Calculations on the (0001) surface of Mg4Zn3 (P63/m) (9.2 Å film) with MVS yield an electronic DOS in a window of about ±0.2 eV centered on the Fermi energy of 0.302 states/eV per atom.
Calculations on the Ti3VC2N2 (010) surface (C2/m) (4.5 Å slab) with PET-OMat-S (machine-learned potential) yield a surface energy per unit area of 2.89 J/m2.
With r²SCAN, we obtain for a neutral Al vacancy (14-fold site) in MnCu3Al4 (P4/mmm) (32-atom cell, from the pure elements) an E_form of 1.57 eV.
With GGA-PBEsol, we obtain for the MgLa2Co2 (010) surface (Immm) (11.4 Å slab) an electron work function of 3.45 eV.